Simulation summary

ilmenite-type lithium metatantalate
functional: GGA-PBE
formation energy: -2.67 eV per atom
expt.: LiTaO3 (hexagonal, R3c): formation enthalpy = -1419.2 kJ/mol (298 K)

Fe2Br5F (C2/c)
functional: r2SCAN+U+rVV10
magnetic moment: 0.00 μB per atom

Fe2HfO4 (No. 88)
functional: r²SCAN
volume: 10.5 Å³ per atom

Zr3InC (Pm-3m)
functional: r²SCAN
formation energy: -0.65 eV per atom